Computed values

| Crystal | Space group | Case | Method | Remark | Result |
|---|---|---|---|---|---|
| indium gallium zinc oxide | No. 10 | tin–vacancy defect pair (Sn_Ga–V_Ga), ordered cation arrangement, net magnetization 1 μB (q = +1), 2 μB (q = 0), local-minimum rather than ground-state structure for q = +1 | r2SCAN | may be a broken-symmetry spin state; one charge is never the lowest (negative U); the spin is unsure; one charge would lose its carrier to a band; this method missed its lab check | charge-state transition level (0/+) referenced to the VBM -0.14 eV; charge-state transition level (0/+) under the CBM 1.94 eV |
| rutile GeO2:H (P42/mnm) with H_O on 3.12% of O sites, 2.2×10²¹ cm⁻³ | - | neutral dopants in a periodic supercell, undoped r2SCAN lattice parameters, without SOC | r2SCAN | not checked against measurements; its carriers are neither clearly free nor bound | VBM shift upon doping, with host-core alignment -0.099 eV; VBM spectral weight 94 %; VBM weight on H 0.0 %; change in CBM energy due to doping, with the host atom cores as reference 0.346 eV; unfolded weight at the conduction band edge E_c 92 %; proportion of the CBM wavefunction residing on H 2.3 % |
| SiO2 on Si0.75Ge0.25(001) strained to Si | - | Si atom (bonded to 2 Si at 2.35 Å and 1 Ge at 2.55 Å; 2.0 Å from the defect's centre; 7.9 Å into the Si0.75Ge0.25 from the interface) at a Si vacancy (charge 0; 8.9 Å into the Si0.75Ge0.25 from the interface) in a stack | PBEsol ΔSCF on HSE06 geometries | atoms' shifts narrowly missed their lab check; one small model of the interface; the alloy is an ordered stand-in; the frozen core made Si's shifts 12% too large in test molecules | Si 2p final-state shift vs. the average peak position in the interior of the pristine Si0.75Ge0.25 -0.44 eV |
| initially bare anatase TiO2(001) surface at an adsorbed HCl coverage of 10.9 nm⁻² | - | lateral cell area of 1.28 nm² | r2SCAN+rVV10 | a rebuilt layer, which a real surface needn't reach; the starting surface has a lower form | highest occupied state of the slab's upper half relative to the vacuum level -8.12 eV; local LUMO energy in the slab's upper half (vacuum level as zero) -5.71 eV |
| alpha-quartz SiO2 | P3221 | C on O's site next to interstitial Li, net spin 2 μB at charge +1 and 1 μB at charge 0, in a metastable form at charge +1 | DD-r2SCAN | the pair isn't bound at some charges; such values missed their lab check | E_em^vert (e⁻ capture, initial q = +1) 5.38 eV; vertical photoionization energy for electron emission from charge state 0 8.50 eV; vertical luminescence energy for valence-band hole capture, initial defect charge 0 2.08 eV; vertical absorption energy for exciting a valence band electron to the defect at charge +1 5.20 eV |
| zircon-type ZrSiO4 | - | fluorine interstitial (F_i), ground-state configuration along the migration path | r2SCAN | a rival form or path lies close; not checked against measurements | P_min (q = +1, E_F at VBM), lowest principal value of the elastic dipole tensor P_ij (P > 0 for expansion) 3.9 eV; median eigenvalue of P_ij for q = +1 and E_F = E_v (positive = lattice expansion) 14.8 eV; elastic dipole tensor, max. principal value (q = +1, E_F at VBM, > 0 for expansion) 18.1 eV |
| a-InGaO (In:Ga = 2:1) | - | O atom (of those within 4 Å) whose 1s level changes most at an O vacancy holding one H (charge +1) | HSE06 on r2SCAN geometries | such values missed their lab check; a learned potential made the glass; some sites aren't minima in HSE06; some sites include a lasting rearrangement of the glass | average absolute ¹⁷O quadrupole coupling constant C_Q for 24 sites 3.81 MHz; smallest absolute ¹⁷O NQCC (C_Q) of 24 oxygen sites 1.40 MHz; maximum magnitude of the ¹⁷O quadrupolar coupling constant C_Q over 24 sites 6.29 MHz; variability (1 SD) in the magnitude of the ¹⁷O QCC (C_Q) across 24 sites 1.46 MHz; mean absolute nuclear quadrupole coupling constant C_Q of oxygen-17 across the 5 sites bonded to 2 indium and 1 gallium neighbours 5.33 MHz; mean absolute nuclear quadrupole coupling constant C_Q of oxygen-17 across the 3 sites bonded to 2 indium and 2 gallium neighbours 2.77 MHz |
| amorphous In-Ga-Zn oxide (In:Ga:Zn = 2:1:3) | - | O atom (bonded to 1 In and 3 Zn; 2.31 Å from the defect) at an O vacancy holding two H (charge +2; as one H on metal and a hydroxyl; the missing O was bonded to 3 In and 1 Zn; nearest metals In at 2.0 Å, Zn at 2.3 Å, In at 2.4 Å, In at 2.8 Å and Zn at 2.8 Å) | HSE06 on r2SCAN geometries | such values missed their lab check; a learned potential made the glass | ¹⁷O quadrupole coupling constant (C_Q) 2.14 MHz |
| α-gallium mononitride | - | germanium–lithium defect pair (Ge_Ga–Li_Ga), total magnetic moment 1 μB for q = 0 and 0 μB for q = -1 | DD-r2SCAN | - | charge-state transition level (-/0) referenced to the VBM 1.09 eV; charge-state transition level (-/0) under the CBM 2.60 eV |
| amorphous In-Ga oxide (In:Ga = 1:2) | - | O atom (bonded to 1 In and 2 Ga; 2.69 Å from the defect) (the higher in shift of 2 such) at an O vacancy holding one H (charge +1; as H on metal; the missing O was bonded to 3 Ga; nearest metals Ga at 1.9 Å, Ga at 2.3 Å, Ga at 2.7 Å, Ga at 2.9 Å and Ga at 2.9 Å) | r2SCAN | not checked against measurements; a learned potential made the glass; without the cell's charged background, about 0.2 eV higher per unit of positive charge; with the core hole its sign may differ | O 1s XPS binding energy shift (initial-state approximation) referenced to the mean of all O sites in the defect-free film -0.04 eV; O 1s BE shift (initial state only, same atom, defective minus pristine) -0.12 eV |
| free-standing rock-salt (Fm-3m) ZnO(110) slab with 10 cation layers | - | 2×2 in-plane cell, uptake of 5 H2O per face per 51 Å² | r2SCAN+rVV10 | not checked against measurements | mean cation Bader charge Q_B in cation layer 1 from the surface, averaged over the upper and lower faces 1.34 e; mean cation Bader charge Q_B in cation layer 2 from the surface, averaged over the upper and lower faces 1.34 e; mean cation Bader charge Q_B in cation layer 3 from the surface, averaged over the upper and lower faces 1.32 e; mean cation Bader charge Q_B in cation layer 4 from the surface, averaged over the upper and lower faces 1.32 e; mean cation Bader charge Q_B in cation layer 5 from the surface, averaged over the upper and lower faces 1.32 e |
| Pd2Al3 | No. 164 | suspended 0.76 nm diameter [2-1-10]-oriented nanowire, 12 atoms/cell, cell formula Al7Pd5, 300 K, I ∥ wire axis | r2SCAN | not checked against measurements; partly reconstructed from the ideal cut | ballistic Landauer conductance 3.36 G₀; ballistic conductance per unit area 0.575 ×10¹⁵ S/m²; ballistic G/A as a fraction of the bulk value 1.07; conductivity ratio σ/σ_bulk assuming equal, constant relaxation times 0.696 |
| alpha-aluminium oxide | - | tantalum interstitial (Ta_i), charge 0, spin 1/2, about C1 symmetry, nucleus: Al with 5 O at 1.79 to 2.05 Å, 2.31 Å from the atom with the most spin | HSE06 | the isotropic part lacks core polarization | ²⁷Al isotropic hyperfine coupling constant -35.5 MHz; b(²⁷Al) = (A_∥ − A_iso)/2 0.62 MHz |
| CH4* → CH3* + H* on Rh(211) precovered with 7.5 × 10¹⁴ CH3 cm⁻² | - | simulation cell of 1.07 nm² in the surface plane | r2SCAN+rVV10//rev-vdW-DF2 | the same calculation in rev-vdW-DF2 missed its lab check on clean surfaces' barriers; the slab's lower magnetic state isn't used | activation energy (E_a) relative to the adsorbed reactant state 1.22 eV; reverse barrier referenced to the products adsorbed separately 0.47 eV; saddle-point energy with respect to the gaseous reactant 1.09 eV; ΔΔE_TS (covered − clean, each vs. gas phase) 0.98 eV |
| reaction 6 AlH3(N(CH3)3)(g) + PtF6(g) → Pt(s) + 6 AlF(g) + 6 N(CH3)3(g) + 9 H2(g) | - | - | CCSD(T) with measured sublimation enthalpies | - | ΔH_rxn(298 K) -10.26 eV |
| amorphous In-Ga-Zn-O (In:Ga:Zn = 5:1:6) | - | O atom (bonded to 2 In and 1 Zn at 1.92 to 2.15 Å), no defects, quench #5 | LAK on r2SCAN geometries | such values missed their lab check; a learned potential made the glass | ¹⁷O quadrupole coupling constant (C_Q) 4.49 MHz |